Calculated properties

Within HSE06 ΔSCF on r²SCAN+rVV10 geometries, a surface C atom (bonded to 3 H and Si; 1.9 Å below the surface's top heavy atom; one of 2 alike) of TMS-functionalized α-cristobalite SiO2(101) with 2.4 O-TMS and 2.4 OH per nm² (remark: its lab check passed, but had no case like this; one of several forms of this termination) is found to have a core-level C 1s binding energy (from the vacuum level, calibrated to one measured line) of 288.61 eV.